Simulation summary

compound & space group & case & method & energy relative to the unstrained cell [meV/atom] & mean in-plane stress, positive in tension [GPa] \\
\hline
trigonal ZnHgTe$_2$ & #156 & +3% equibiaxial strain in (11-20) & r2SCAN+SOC & 13.33 & 2.217 \\